Simulation summary

amorphous In-Ga-Zn oxide (In:Ga:Zn = 1:1:4), O atom (bonded to 4 Zn; 3.52 Å from the defect) at an O vacancy with one H 2.9 Å away (charge -1; as H on metal; the missing O was bonded to 4 Zn; the metals nearest to the vacant site are Zn at 1.1 Å, Zn at 1.6 Å, Zn at 2.2 Å, Zn at 3.2 Å and Zn at 3.3 Å) by LAK on r2SCAN geometries (remark: such values missed their lab check; a learned potential made the glass; metals trap two of the electrons, and in HSE06 such forms are almost never as stable as charge +1; includes a lasting rearrangement of the glass) => ¹⁷O QCC (C_Q) 3.66 MHz
the gas-phase ligand exchange Cu(P(CH3)3)Cp + AlCl3 → Cu(P(CH3)3)Cl + AlCpCl2 by collision-limit rate theory on r2SCAN-D4//ωB97X-D3(BJ) (remark: not checked against measurements; no saddle was found, and the real rate may be far lower; the pair may be trapped as a complex) => log10 of an upper bound on the high-pressure-limit rate coefficient in cm³ molecule⁻¹ s⁻¹ at 100 °C -10.6, log10 of an upper bound on the high-pressure-limit rate coefficient in cm³ molecule⁻¹ s⁻¹ at 200 °C -10.3, log10 of an upper bound on the high-pressure-limit rate coefficient in cm³ molecule⁻¹ s⁻¹ at 300 °C -10.1, log10 of an upper bound on the high-pressure-limit rate coefficient in cm³ molecule⁻¹ s⁻¹ at 400 °C -10.0
InGaZnO4 in a low-density amorphous state at 5.53 g/cm³, Ga atom (bonded to 4 O; 3.36 Å from the defect) at an O vacancy (charge 0; the missing O was bonded to 2 In and 2 Ga; nearest metals Ga at 1.8 Å, In at 1.9 Å, Ga at 2.4 Å, In at 2.6 Å and Ga at 3.4 Å) by r²SCAN (remark: such values missed their lab check; a learned potential made the glass) => ⁷¹Ga quadrupole coupling constant (C_Q) -19.2 MHz, EFG tensor asymmetry 0.26
freestanding (111)-oriented HfO2 thin film 2 cation layers thick, cut from the ferroelectric orthorhombic Pca2_1 phase, polar axis c, with 4 × (O replaced by 2 F) on each face per 45 Å² cell by HSE06 on r2SCAN+rVV10 geometries (remark: not checked against measurements; it may have no barrier to the lower form; only metastable; the k-mesh can miss a band edge) => bulk-referenced electron affinity (positive polarization face) 4.57 eV, bulk-based EA of the negatively polarized surface 5.02 eV
a-Ga-Zn-O (cation ratio Ga:Zn = 1:2), O atom (bonded to 2 Ga and 1 Zn; 2.83 Å from the defect) at an O vacancy holding two H (charge 0; as two H on metals; the missing O was bonded to 1 Ga and 3 Zn; nearest metals Zn at 2.0 Å, Ga at 2.2 Å, Zn at 2.3 Å, Zn at 2.3 Å and Ga at 3.3 Å) by r²SCAN (remark: such values missed their lab check; a learned potential made the glass) => ¹⁷O QCC (C_Q) 5.30 MHz, EFG tensor asymmetry 0.69
reaction of aqueous HF2⁻ with Si(SiH3)3-Cl (a cluster model of Si after halogen etching) that breaks the Si-Cl bond, 4 further explicit waters, etchant at 1 mol/L, associative path by ωB97M-V/C-PCM//B3LYP-D4 (remark: this method missed its lab check) => complexation free energy at 25 °C (reactant complex minus separated reactants) 20.2 kJ mol⁻¹, Gibbs free energy change for forming the intermediate adduct from the separated reactants at 25 °C -20.7 kJ mol⁻¹, G_rel of the product complex (25 °C, reference: infinitely separated reactants) -29.8 kJ mol⁻¹
5L MoS2 (AbA/CaC/AbA/BaB/AcA), sites lettered from the bottom, anions in capitals by rev-vdW-DF2 (remark: not checked against measurements; this method probably binds layers somewhat too strongly) => Eb per interface 22.68 meV/Å²
CH3C–NiSi(010) adsorption system (nickel/silicon surface termination, Miller indices in the b < a < c setting) by RPBE//rev-vdW-DF2 (remark: the same calculation in rev-vdW-DF2 missed its lab check) => formation energy ΔEf with respect to gaseous CH4 and H2 2.07 eV